Computed values

Within transition-state theory on HSE06-D3(BJ)//r2SCAN+rVV10, HfCl4 adsorbed on a full inhibitor layer of 1,2-ethanedithiol (bound by ethanedithiol + OH* → C2H5S2* + H2O; 3.3 per nm²) on non-crystalline HfO2 with 6.7 surface OH groups per square nanometer (1.19 nm² supercell) (remark: not checked against measurements; one patch of a glass that a learned potential made; with estimated vibrations) is found to have an Arrhenius activation energy of molecular desorption at 250 °C of 1.26 eV, a log10 of the molecular desorption rate constant in s⁻¹ at 150 °C of 3.2, a log10 of the molecular desorption rate constant in s⁻¹ at 250 °C of 6.1 and a log10 of the molecular desorption rate constant in s⁻¹ at 350 °C of 8.0.